formula, symmetry, system, theory, remark, result
LiCrGeO4, Imma, temperature: 300, Boltzmann equation in the hybrid HSE06, without scattering by spins, mean lattice thermal conductivity at 300 K by the Boltzmann equation in HSE06 26.95 W/(m K); lattice thermal conductivity in its worst direction at 300 K by the Boltzmann equation in HSE06 23.74 W/(m K); ratio of the best direction's lattice thermal conductivity to the worst's at 300 K by the Boltzmann equation in HSE06 1.24
Sc2MoO6, "P42/mnm, #136", temperature: 300, Boltzmann equation in the hybrid HSE06, -, "mean lattice thermal conductivity at 300 K by the Boltzmann equation in HSE06 5.07 W/(m K); lattice thermal conductivity in its worst direction at 300 K by the Boltzmann equation in HSE06 5.05 W/(m K); ratio of the best direction's lattice thermal conductivity to the worst's at 300 K by the Boltzmann equation in HSE06 1.01; mean width of the phonons, as a share of their frequency, at 300 K by the Boltzmann equation in HSE06 5.50 %; share of the lattice thermal conductivity that is tunnelling between modes at 300 K by the Boltzmann equation in HSE06 17.52 %"
defect chalcopyrite ZnGa2Te4, -, temperature: 300, Boltzmann equation in the hybrid HSE06, -, "mean lattice thermal conductivity at 300 K by the Boltzmann equation in HSE06 5.26 W/(m K); lattice thermal conductivity in its worst direction at 300 K by the Boltzmann equation in HSE06 4.89 W/(m K); ratio of the best direction's lattice thermal conductivity to the worst's at 300 K by the Boltzmann equation in HSE06 1.23; mean width of the phonons, as a share of their frequency, at 300 K by the Boltzmann equation in HSE06 0.83 %"
Ag2CdGeTe2Se2, "C2, #5", temperature: 300, Boltzmann equation in the hybrid HSE06, -, "mean lattice thermal conductivity at 300 K by the Boltzmann equation in HSE06 0.92 W/(m K); lattice thermal conductivity in its worst direction at 300 K by the Boltzmann equation in HSE06 0.80 W/(m K); ratio of the best direction's lattice thermal conductivity to the worst's at 300 K by the Boltzmann equation in HSE06 1.26; mean width of the phonons, as a share of their frequency, at 300 K by the Boltzmann equation in HSE06 5.99 %; share of the lattice thermal conductivity that is tunnelling between modes at 300 K by the Boltzmann equation in HSE06 10.45 %"
CaGa10O16, R3m, temperature: 300, Boltzmann equation in the hybrid HSE06, -, "mean lattice thermal conductivity at 300 K by the Boltzmann equation in HSE06 4.52 W/(m K); lattice thermal conductivity in its worst direction at 300 K by the Boltzmann equation in HSE06 3.97 W/(m K); ratio of the best direction's lattice thermal conductivity to the worst's at 300 K by the Boltzmann equation in HSE06 1.41; mean width of the phonons, as a share of their frequency, at 300 K by the Boltzmann equation in HSE06 2.83 %"
GaTiO3, "P-3, #147", temperature: 300, Boltzmann equation in the hybrid HSE06, -, "mean lattice thermal conductivity at 300 K by the Boltzmann equation in HSE06 13.63 W/(m K); lattice thermal conductivity in its worst direction at 300 K by the Boltzmann equation in HSE06 11.21 W/(m K); ratio of the best direction's lattice thermal conductivity to the worst's at 300 K by the Boltzmann equation in HSE06 1.32; mean width of the phonons, as a share of their frequency, at 300 K by the Boltzmann equation in HSE06 3.18 %"
Sr2MnSbO6, "I4/m, #87", temperature: 300, Boltzmann equation in the hybrid HSE06, without scattering by spins, mean lattice thermal conductivity at 300 K by the Boltzmann equation in HSE06 3.72 W/(m K); lattice thermal conductivity in its worst direction at 300 K by the Boltzmann equation in HSE06 3.23 W/(m K); ratio of the best direction's lattice thermal conductivity to the worst's at 300 K by the Boltzmann equation in HSE06 1.23
Pb2SnO4, P42/mbc, temperature: 300, Boltzmann equation in the hybrid HSE06, -, "mean lattice thermal conductivity at 300 K by the Boltzmann equation in HSE06 4.00 W/(m K); lattice thermal conductivity in its worst direction at 300 K by the Boltzmann equation in HSE06 3.03 W/(m K); ratio of the best direction's lattice thermal conductivity to the worst's at 300 K by the Boltzmann equation in HSE06 1.95; mean width of the phonons, as a share of their frequency, at 300 K by the Boltzmann equation in HSE06 2.21 %; share of the lattice thermal conductivity that is tunnelling between modes at 300 K by the Boltzmann equation in HSE06 7.08 %"
Mg2ZnAs2, P3m1, temperature: 300, Boltzmann equation in the hybrid HSE06, -, "mean lattice thermal conductivity at 300 K by the Boltzmann equation in HSE06 1.73 W/(m K); lattice thermal conductivity in its worst direction at 300 K by the Boltzmann equation in HSE06 1.21 W/(m K); ratio of the best direction's lattice thermal conductivity to the worst's at 300 K by the Boltzmann equation in HSE06 1.64; mean width of the phonons, as a share of their frequency, at 300 K by the Boltzmann equation in HSE06 4.34 %; share of the lattice thermal conductivity that is tunnelling between modes at 300 K by the Boltzmann equation in HSE06 12.87 %"
YGa3N4, "Cm, #8", temperature: 300, Boltzmann equation in the hybrid HSE06, -, "mean lattice thermal conductivity at 300 K by the Boltzmann equation in HSE06 26.02 W/(m K); lattice thermal conductivity in its worst direction at 300 K by the Boltzmann equation in HSE06 17.80 W/(m K); ratio of the best direction's lattice thermal conductivity to the worst's at 300 K by the Boltzmann equation in HSE06 2.09; mean width of the phonons, as a share of their frequency, at 300 K by the Boltzmann equation in HSE06 0.70 %; share of the lattice thermal conductivity that is tunnelling between modes at 300 K by the Boltzmann equation in HSE06 0.00 %"
BiSb, "R3m, #160", temperature: 300, Boltzmann equation in the hybrid HSE06+D3, "without scattering by electrons, k-mesh untested", mean lattice thermal conductivity at 300 K by the Boltzmann equation in HSE06 7.32 W/(m K); lattice thermal conductivity in its worst direction at 300 K by the Boltzmann equation in HSE06 6.176 W/(m K); ratio of the best direction's lattice thermal conductivity to the worst's at 300 K by the Boltzmann equation in HSE06 1.28
MnGa2S4, I-4, temperature: 300, Boltzmann equation in the hybrid HSE06, without scattering by spins, mean lattice thermal conductivity at 300 K by the Boltzmann equation in HSE06 11.80 W/(m K); lattice thermal conductivity in its worst direction at 300 K by the Boltzmann equation in HSE06 10.31 W/(m K); ratio of the best direction's lattice thermal conductivity to the worst's at 300 K by the Boltzmann equation in HSE06 1.43
Sb2OSe2, "C2/m, #12", temperature: 300, Boltzmann equation in the hybrid HSE06+D3, -, "mean lattice thermal conductivity at 300 K by the Boltzmann equation in HSE06 2.30 W/(m K); lattice thermal conductivity in its worst direction at 300 K by the Boltzmann equation in HSE06 1.04 W/(m K); ratio of the best direction's lattice thermal conductivity to the worst's at 300 K by the Boltzmann equation in HSE06 4.46; mean width of the phonons, as a share of their frequency, at 300 K by the Boltzmann equation in HSE06 4.56 %; share of the lattice thermal conductivity that is tunnelling between modes at 300 K by the Boltzmann equation in HSE06 8.93 %"
Na3NiO3, P-1, temperature: 300, Boltzmann equation in the hybrid HSE06, without scattering by spins, mean lattice thermal conductivity at 300 K by the Boltzmann equation in HSE06 2.54 W/(m K); lattice thermal conductivity in its worst direction at 300 K by the Boltzmann equation in HSE06 2.21 W/(m K); ratio of the best direction's lattice thermal conductivity to the worst's at 300 K by the Boltzmann equation in HSE06 1.29
Li5Ni3Ti2O10, P-1, temperature: 300, Boltzmann equation in the hybrid HSE06, without scattering by spins, mean lattice thermal conductivity at 300 K by the Boltzmann equation in HSE06 5.34 W/(m K); lattice thermal conductivity in its worst direction at 300 K by the Boltzmann equation in HSE06 4.72 W/(m K); ratio of the best direction's lattice thermal conductivity to the worst's at 300 K by the Boltzmann equation in HSE06 1.23
YZnPO, R-3m, temperature: 300, Boltzmann equation in the hybrid HSE06, -, "mean lattice thermal conductivity at 300 K by the Boltzmann equation in HSE06 7.79 W/(m K); lattice thermal conductivity in its worst direction at 300 K by the Boltzmann equation in HSE06 6.00 W/(m K); ratio of the best direction's lattice thermal conductivity to the worst's at 300 K by the Boltzmann equation in HSE06 1.45; mean width of the phonons, as a share of their frequency, at 300 K by the Boltzmann equation in HSE06 2.26 %; share of the lattice thermal conductivity that is tunnelling between modes at 300 K by the Boltzmann equation in HSE06 2.73 %"
MgGa2SnN4, "Pc, #7", "temperature: 300, grain: 20", Boltzmann equation in the hybrid HSE06, -, "mean lattice thermal conductivity at 300 K by the Boltzmann equation in HSE06 62.10 W/(m K); lattice thermal conductivity in its worst direction at 300 K by the Boltzmann equation in HSE06 58.29 W/(m K); ratio of the best direction's lattice thermal conductivity to the worst's at 300 K by the Boltzmann equation in HSE06 1.12; mean width of the phonons, as a share of their frequency, at 300 K by the Boltzmann equation in HSE06 0.39 %; share of the lattice thermal conductivity that is tunnelling between modes at 300 K by the Boltzmann equation in HSE06 0.20 %; mean lattice thermal conductivity in HSE06 at 300 K in grains of 20 nm 6.51 W/(m K)"
Mg2Zn3SeS4, "I-4m2, #119", temperature: 300, Boltzmann equation in the hybrid HSE06, -, "mean lattice thermal conductivity at 300 K by the Boltzmann equation in HSE06 13.59 W/(m K); lattice thermal conductivity in its worst direction at 300 K by the Boltzmann equation in HSE06 8.97 W/(m K); ratio of the best direction's lattice thermal conductivity to the worst's at 300 K by the Boltzmann equation in HSE06 1.77; mean width of the phonons, as a share of their frequency, at 300 K by the Boltzmann equation in HSE06 1.37 %"
Bi2NiMnO6, C2/c, temperature: 300, Boltzmann equation in the hybrid HSE06, without scattering by spins, mean lattice thermal conductivity at 300 K by the Boltzmann equation in HSE06 2.34 W/(m K); lattice thermal conductivity in its worst direction at 300 K by the Boltzmann equation in HSE06 2.28 W/(m K); ratio of the best direction's lattice thermal conductivity to the worst's at 300 K by the Boltzmann equation in HSE06 1.04
CrVO4-type FeVO4, -, temperature: 300, Boltzmann equation in the hybrid HSE06, without scattering by spins, mean lattice thermal conductivity at 300 K by the Boltzmann equation in HSE06 8.11 W/(m K); lattice thermal conductivity in its worst direction at 300 K by the Boltzmann equation in HSE06 6.88 W/(m K); ratio of the best direction's lattice thermal conductivity to the worst's at 300 K by the Boltzmann equation in HSE06 1.44
AgIn3P2Te2, "P-4m2, #115", temperature: 300, Boltzmann equation in the hybrid HSE06, -, "mean lattice thermal conductivity at 300 K by the Boltzmann equation in HSE06 2.96 W/(m K); lattice thermal conductivity in its worst direction at 300 K by the Boltzmann equation in HSE06 1.61 W/(m K); ratio of the best direction's lattice thermal conductivity to the worst's at 300 K by the Boltzmann equation in HSE06 2.26; mean width of the phonons, as a share of their frequency, at 300 K by the Boltzmann equation in HSE06 1.84 %; share of the lattice thermal conductivity that is tunnelling between modes at 300 K by the Boltzmann equation in HSE06 2.14 %"
Cr2SnSeO8, "Cmmm, #65", temperature: 300, Boltzmann equation in the hybrid HSE06, without scattering by spins, mean lattice thermal conductivity at 300 K by the Boltzmann equation in HSE06 31.21 W/(m K); lattice thermal conductivity in its worst direction at 300 K by the Boltzmann equation in HSE06 20.06 W/(m K); ratio of the best direction's lattice thermal conductivity to the worst's at 300 K by the Boltzmann equation in HSE06 2.06
quaternary Heusler TiFeCoAl, -, temperature: 300, Boltzmann equation in the hybrid HSE06, -, "mean lattice thermal conductivity at 300 K by the Boltzmann equation in HSE06 91.32 W/(m K); lattice thermal conductivity in its worst direction at 300 K by the Boltzmann equation in HSE06 91.32 W/(m K); ratio of the best direction's lattice thermal conductivity to the worst's at 300 K by the Boltzmann equation in HSE06 1.00; mean width of the phonons, as a share of their frequency, at 300 K by the Boltzmann equation in HSE06 0.10 %; share of the lattice thermal conductivity that is tunnelling between modes at 300 K by the Boltzmann equation in HSE06 0.00 %"
Gd3CuO6, "P-1, #2", temperature: 300, Boltzmann equation in the hybrid HSE06, without scattering by spins, mean lattice thermal conductivity at 300 K by the Boltzmann equation in HSE06 3.91 W/(m K); lattice thermal conductivity in HSE06 at 300 K in the worst direction 3.37 W/(m K); ratio of the best direction's lattice thermal conductivity to the worst's at 300 K by the Boltzmann equation in HSE06 1.27
MgHg2Se3, "Imm2, #44", temperature: 300, Boltzmann equation in the hybrid HSE06, -, "mean lattice thermal conductivity at 300 K by the Boltzmann equation in HSE06 1.25 W/(m K); lattice thermal conductivity in its worst direction at 300 K by the Boltzmann equation in HSE06 0.88 W/(m K); ratio of the best direction's lattice thermal conductivity to the worst's at 300 K by the Boltzmann equation in HSE06 1.80; mean width of the phonons, as a share of their frequency, at 300 K by the Boltzmann equation in HSE06 5.41 %; share of the lattice thermal conductivity that is tunnelling between modes at 300 K by the Boltzmann equation in HSE06 7.16 %"
ZrSnO3, "R-3, #148", temperature: 300, Boltzmann equation in the hybrid HSE06+D3, -, "mean lattice thermal conductivity at 300 K by the Boltzmann equation in HSE06 10.81 W/(m K); mean width of the phonons, as a share of their frequency, at 300 K by the Boltzmann equation in HSE06 2.13 %; share of the lattice thermal conductivity that is tunnelling between modes at 300 K by the Boltzmann equation in HSE06 1.94 %"
chalcopyrite LiInTe2, -, temperature: 300, Boltzmann equation in the hybrid HSE06, -, "mean lattice thermal conductivity at 300 K by the Boltzmann equation in HSE06 5.68 W/(m K); lattice thermal conductivity in its worst direction at 300 K by the Boltzmann equation in HSE06 4.97 W/(m K); ratio of the best direction's lattice thermal conductivity to the worst's at 300 K by the Boltzmann equation in HSE06 1.43; mean width of the phonons, as a share of their frequency, at 300 K by the Boltzmann equation in HSE06 1.23 %; share of the lattice thermal conductivity that is tunnelling between modes at 300 K by the Boltzmann equation in HSE06 1.23 %"
BaCu2O3, "Cmmm, #65", temperature: 300, Boltzmann equation in the hybrid HSE06, without scattering by spins, mean lattice thermal conductivity at 300 K by the Boltzmann equation in HSE06 6.00 W/(m K); lattice thermal conductivity in its worst direction at 300 K by the Boltzmann equation in HSE06 3.27 W/(m K); ratio of the best direction's lattice thermal conductivity to the worst's at 300 K by the Boltzmann equation in HSE06 2.38
Sr4MnTi3O12, "R-3m, #166", "temperature: 300, grain: 50", Boltzmann equation in the hybrid HSE06, without scattering by spins, mean lattice thermal conductivity at 300 K by the Boltzmann equation in HSE06 5.76 W/(m K); lattice thermal conductivity in its worst direction at 300 K by the Boltzmann equation in HSE06 5.73 W/(m K); ratio of the best direction's lattice thermal conductivity to the worst's at 300 K by the Boltzmann equation in HSE06 1.02; mean lattice thermal conductivity in HSE06 at 300 K in grains of 50 nm 5.2 W/(m K)
CuInSiS4, "I-4, #82", temperature: 300, Boltzmann equation in the hybrid HSE06, -, "mean lattice thermal conductivity at 300 K by the Boltzmann equation in HSE06 7.42 W/(m K); lattice thermal conductivity in its worst direction at 300 K by the Boltzmann equation in HSE06 6.59 W/(m K); ratio of the best direction's lattice thermal conductivity to the worst's at 300 K by the Boltzmann equation in HSE06 1.38; mean width of the phonons, as a share of their frequency, at 300 K by the Boltzmann equation in HSE06 3.02 %; share of the lattice thermal conductivity that is tunnelling between modes at 300 K by the Boltzmann equation in HSE06 1.20 %"
double perovskite Sr2ScSbO6, "P21/c, #14", temperature: 300, Boltzmann equation in the hybrid HSE06, -, "mean lattice thermal conductivity at 300 K by the Boltzmann equation in HSE06 3.64 W/(m K); lattice thermal conductivity in its worst direction at 300 K by the Boltzmann equation in HSE06 3.53 W/(m K); ratio of the best direction's lattice thermal conductivity to the worst's at 300 K by the Boltzmann equation in HSE06 1.08; mean width of the phonons, as a share of their frequency, at 300 K by the Boltzmann equation in HSE06 2.48 %; share of the lattice thermal conductivity that is tunnelling between modes at 300 K by the Boltzmann equation in HSE06 13.66 %"
SrAu2O4, I41/a, temperature: 300, Boltzmann equation in the hybrid HSE06, -, "mean lattice thermal conductivity at 300 K by the Boltzmann equation in HSE06 13.33 W/(m K); lattice thermal conductivity in its worst direction at 300 K by the Boltzmann equation in HSE06 12.10 W/(m K); ratio of the best direction's lattice thermal conductivity to the worst's at 300 K by the Boltzmann equation in HSE06 1.31; mean width of the phonons, as a share of their frequency, at 300 K by the Boltzmann equation in HSE06 1.02 %; share of the lattice thermal conductivity that is tunnelling between modes at 300 K by the Boltzmann equation in HSE06 1.72 %"